Computed values

ordered IrGa0.75Al0.25 (P4/mmm, #123); DFT (LDA); formation energy -0.6 eV per atom